DFT results

- gamma-brass Ag$_{9}$In$_{4}$: PBEsol electronic DOS in a window of about ±0.4 eV centered on the Fermi energy 0.216 states/eV per atom
- MnTi3C2As2 (space group P3m1): AM05 electronic DOS in a window of about ±0.4 eV centered on the Fermi energy 0.466 states/eV per atom, spin polarisation near the Fermi level 1.27 %, largest atomic spin magnetic moment 1.891 μB
- CaLaSe$_{2}$ (space group P4/mmm, No. 123): SG4 electronic DOS in a window of about ±0.4 eV centered on the Fermi energy 0.371 states/eV per atom
- LaPtNi$_{2}$ (space group C2/m, No. 12), neutral nickel vacancy defect, supercell of 36 atoms: r2SCAN electronic DOS in a window of about ±0.4 eV centered on the Fermi energy 0.791 states/eV per atom